First-principles data

Within r2SCAN+rVV10, BaIrBi₃ [Pmn2₁] is found to have a formation energy of -0.40 eV per atom.
Pt₂GaSb [P-6m2] was studied in r²SCAN, where its formation energy equals -0.55 eV per atom.
NiAu2ScO6 [C2/c] was studied in r2SCAN+U, where its formation energy equals -1.20 eV per atom.
Within r2SCAN+U, AgCuF₄ [C2/c] is found to have a formation energy of -1.54 eV per atom.
Within r²SCAN, Pd₁₄GaTe [Amm2] is found to have a formation energy of -0.12 eV per atom.
Within r²SCAN, SrB₂O₂(OH)₄ [C2/c] is found to have a formation energy of -2.07 eV per atom.
Mg2InVN4 [Pmn21] was studied in r²SCAN, where its formation energy equals -0.89 eV per atom.
Within r²SCAN, La3Ni2PdSn3 [P-62m] is found to have a formation energy of -0.73 eV per atom.
Within r²SCAN, Ba₂RhAgIn₆ [P-3m1] is found to have a formation energy of -0.42 eV per atom.
Within r²SCAN, PdPtB [P2/m] is found to have a formation energy of -0.32 eV per atom.
Sc₂CoPt₉ [P4/mmm] was studied in r²SCAN, where its formation energy equals -0.78 eV per atom.
Within r²SCAN, LaMgRu [C2/m] is found to have a formation energy of -0.20 eV per atom.